Calculated properties

Within r2SCAN, Sb replacing Ti (Sb(Ti)) in titanium aluminum carbide Ti2AlC in P6_3/mmc (remark: not checked against measurements) is found to have a solution energy of Sb relative to bulk Sb and bulk Ti of 4.36 eV.

Within RPBE on rescaled r²SCAN geometries, the V_Si–N complex in tantalum silicide TaSi2 in P6_222 (N coordinated by 1 Si and 2 Ta, vacancy formation energy included, N referenced to N2 gas and removed Si to elemental Si) (remark: not checked against measurements) is found to have a heat of solution without zero-point correction of 2.79 eV and a ΔE_sol (with r2SCAN ZPE correction) of 2.81 eV.

Within optB86b-vdW on r²SCAN geometries, a Ga interstitial defect (Ga(i)) in tantalum nitride TaN in P-6m2 (remark: not checked against measurements; it pushes an atom of N off its site) is found to have a dissolution energy of Ga, referenced to bulk Ga of 10.30 eV.

A Li interstitial defect (Li(i)) in vanadium nitride VN in P-6m2 was studied in r2SCAN (remark: not checked against measurements), where its dissolution energy of Li, referenced to bulk Li equals 3.31 eV.

Within r²SCAN+rVV10 on r²SCAN geometries, an excess Ru atom in non-crystalline Sc2O3 (total charge +4, EF halfway between the band edges, sample mean over cells with the metal at each cell's lowest-energy site) (remark: not checked against measurements; a learned potential made the glass) is found to have a dissolution energy relative to bulk Ru of 3.68 eV and a solution energy relative to an isolated Ru atom of -2.99 eV.

Within r2SCAN, the V_Al–C complex in titanium aluminum nitride Ti2AlN in P6_3/mmc (C neighbouring 3 Ti and 2 Al, vacancy creation included, C from CH4 precursor giving off H2, Al removed to its elemental phase) (remark: not checked against measurements; a site further from the vacancy may bind it more) is found to have a heat of solution without zero-point correction of 5.13 eV and a solution energy E_sol including zero-point energy of 4.53 eV.

Within PBEsol on r²SCAN geometries, an excess Bi atom in non-crystalline TiB2 (relaxation started from the biggest holes in the network, averaged over sites) (remark: not checked against measurements; a learned potential made the glass; the glass settled further at some sites; an estimate, as the glass settled further at some sites) is found to have a dissolution energy relative to bulk Bi of 2.50 eV.

In replacing Ru (In(Ru)) in Ru-Al compound RuAl in Pm-3m (element-rich limits at μi = μi(pure element) or where a vacancy formation energy reaches zero, other compounds neglected) was studied in r2SCAN (remark: not checked against measurements), where its In impurity formation energy in the Ru-rich limit, referenced to bulk In equals 0.94 eV and its In impurity formation energy in the Al-rich limit, referenced to bulk In equals -0.49 eV.

Within PBEsol on rescaled r²SCAN geometries, the V_Os–Br complex in Os-Al compound OsAl in Pm-3m (Br neighbouring 8 Al and 6 Os, vacancy creation included, Br from HBr precursor giving off H2, Os removed to its elemental phase) (remark: not checked against measurements) is found to have a heat of solution without zero-point correction of 3.72 eV and a ΔE_sol (with r2SCAN ZPE correction) of 3.71 eV.

Within r2SCAN, Ge on N's site in Ta4N3 in I4/mmm (vacancy-ordered rock-salt structure, the lowest of the inequivalent sites) (remark: not checked against measurements; the ideal crystal is unstable in this method) is found to have a solution energy of Ge relative to bulk Ge and N2 of 6.23 eV.

One NO molecule in amorphous organosilicate dielectric (SiCOH) containing one -CH3 group per silicon atom (simulated as Si22C22O33H66) (energetically preferred site in one glass model, centered 2.72 Å from the nearest atom of the unperturbed network, closest approach O–H at 2.57 Å) was studied in PBE0-D3(BJ) on r²SCAN+rVV10 geometries (remark: not checked against measurements; the glass is a bond-switching model; the search can miss sites where the gas takes an electron or reacts), where its energy of solution from the gas phase (negative if energetically favourable) equals -0.20 eV.

In replacing N (In(N)) in tantalum nitride Ta4N5 in I4/m (most stable of the symmetry-inequivalent sites) was studied in r2SCAN (remark: not checked against measurements), where its solution energy of In relative to bulk In and N2 equals 6.21 eV.

Within r²SCAN+rVV10 on rescaled r²SCAN geometries, a Cl interstitial defect (Cl(i)) in Ti-Al compound TiAl in P4/mmm (most stable interstitial site, Cl with 1 Al + 4 Ti neighbours, Al host atoms relaxed away from ideal sites, relative to gas-phase Cl2) (remark: not checked against measurements; run without spin, though r2SCAN would give the crystal moments) is found to have a heat of solution without zero-point correction of 1.91 eV and a ΔE_sol (with r2SCAN ZPE correction) of 1.96 eV.

The V_Si–B complex in molybdenum silicide Mo3Si in Pm-3n (vacancy creation plus B insertion beside 12 Mo, B2H6 dissociating to supply B and give off H2, removed Si at the pure element's chemical potential) was studied in PBEsol on rescaled r²SCAN geometries (remark: not checked against measurements), where its heat of solution without zero-point correction equals 2.02 eV and its ΔE_sol (with r2SCAN ZPE correction) equals 1.64 eV.

Si replacing Mo (Si(Mo)) in molybdenum phosphide MoP in P-6m2 (element-rich limits at μi = μi(pure element) or where a vacancy formation energy reaches zero, other compounds neglected) was studied in r2SCAN (remark: not checked against measurements), where its Si impurity formation energy in the Mo-rich limit, referenced to bulk Si equals 4.17 eV and its Si impurity formation energy in the P-rich limit, referenced to bulk Si equals 2.76 eV.

Within RPBE on rescaled r²SCAN geometries, the V_C–B complex in tantalum carbide Ta2C in P-3m1 (vacancy creation plus B insertion beside 6 Ta, B2H6 dissociating to supply B and give off H2, removed C at the pure element's chemical potential) (remark: not checked against measurements) is found to have a heat of solution without zero-point correction of 0.74 eV and a ΔE_sol (with r2SCAN ZPE correction) of 0.45 eV.

Re replacing vanadium (Re(V)) in vanadium nitride V2N in P-31m was studied in r2SCAN (remark: not checked against measurements), where its solution energy of Re relative to bulk Re and bulk V equals 1.82 eV.

Within optB86b-vdW on r²SCAN geometries, vanadium replacing Ti in titanium carbide TiC in Fm-3m (element-rich limits at μi = μi(pure element) or where a vacancy formation energy reaches zero, other compounds neglected) (remark: not checked against measurements) is found to have a V impurity formation energy in the Ti-rich limit, referenced to bulk V of -0.35 eV and a V impurity formation energy in the C-rich limit, referenced to bulk V of -1.22 eV.

Rh replacing Ni (Rh(Ni)) in nickel silicide NiSi2 in Fm-3m was studied in PBEsol on r²SCAN geometries (remark: not checked against measurements), where its solution energy of Rh relative to bulk Rh and bulk Ni equals -0.56 eV.

Within HSE06 on r²SCAN geometries, a single Rh interstitial in amorphous SiO2 containing one OH group for every six Si atoms (total charge +1, EF halfway between the band edges, sample mean over cells with the metal at each cell's lowest-energy site) (remark: not checked against measurements; the glass is a bond-switching model) is found to have a solution energy relative to an isolated Rh atom of -2.08 eV.

La replacing Ti (La(Ti)) in Ru-Ti compound RuTi in Pm-3m (element-rich limits at μi = μi(pure element) or where a vacancy formation energy reaches zero, other compounds neglected) was studied in r2SCAN (remark: not checked against measurements), where its La impurity formation energy in the Ru-rich limit, referenced to bulk La equals 2.25 eV and its La impurity formation energy in the Ti-rich limit, referenced to bulk La equals 3.95 eV.

Within RPBE on rescaled r²SCAN geometries, a F interstitial defect (F(i)) in tantalum nitride Ta5N6 in P6_3/mcm (F absorbed from F2 gas into its preferred site, coordinated to 6 N and 2 Ta) (remark: not checked against measurements; the real crystal is probably full of vacancies, unlike this ideal one) is found to have a heat of solution without zero-point correction of 0.40 eV and a ΔE_sol (with r2SCAN ZPE correction) of 0.44 eV.

an extra Tl atom in fluorosilicate glass (SiOF) with 7% F (charge +1, Fermi level at mid-gap, mean over cells' lowest sites) was studied in DD-PBE0 on r²SCAN geometries (remark: not checked against measurements; the glass is a bond-switching model), where its solution energy relative to an isolated Tl atom equals -2.68 eV.

Sn replacing Pd (Sn(Pd)) in palladium silicide Pd2Si in P-62m (most favorable crystallographically distinct site, rich conditions limited only by the pure elements or spontaneous vacancies, no other intermetallics or compounds included) was studied in r2SCAN (remark: not checked against measurements), where its Sn impurity formation energy in the Pd-rich limit, referenced to bulk Sn equals 1.40 eV and its Sn impurity formation energy in the Si-rich limit, referenced to bulk Sn equals 0.36 eV.